DFT results

| Compound | Case | Method | ⁶⁹Ga quadrupole coupling constant [MHz] | Site spin magnetisation (Voronoi-cell integration) [electrons] |
|---|---|---|---|---|
| GaN | Mg-As pair (Mg_Ga–As_N), charge 0, spin 1/2, about C3v symmetry, nucleus: Ga with 3 N at 1.92 to 1.94 Å and 1 As at 2.29 Å, 2.29 Å from the atom with the most spin, mean of 3 alike | DD-PBE0 on HSE06 geometries | 12.9 | 0.015 |